Computed values

With HSE06 ΔSCF on r2SCAN geometries, we obtain for an O atom (neighbours Ga at 1.83 Å (which has 4 O), Zn at 1.93 Å (4 O), Zn at 1.94 Å (4 O); 2.43 Å from the defect) at interstitial H (charge -1; as H on metal; nearest metals Ga at 1.6 Å, In at 2.5 Å, In at 2.5 Å, Zn at 2.6 Å and Ga at 2.6 Å) in amorphous InGaZnO4 with a low mass density of 5.53 g cm⁻³ (remark: not checked against measurements; a learned potential made the glass; usually not the lowest form at this charge; without the cell's charged background, about 0.2 eV higher per unit of positive charge) an O 1s binding energy relative to the average for oxygen in the defect-free film of -0.68 eV.